Computed values

Within r²SCAN, V_N (q = 0) in trigonal Ti5N4 (P-3m1, No. 164) is found to have a vacancy-induced change in total magnetic moment of 0.00 Bohr magnetons. A neutral Cd vacancy in RbHoCdSe3 (Cmcm) was studied in r2SCAN+rVV10 (remark: 4f moments left out), where its vacancy-induced change in total magnetic moment equals 0.00 Bohr magnetons. V_Sb (q = 0) in trigonal SbTe2 (P-3m1, No. 164) was studied in r2SCAN+rVV10, where its vacancy-induced change in total magnetic moment equals 0.00 Bohr magnetons. Within r2SCAN+U, V_O (q = 0) in triclinic TiMn9Li5O20 (P-1, No. 2) is found to have a vacancy-induced change in total magnetic moment of -2 Bohr magnetons.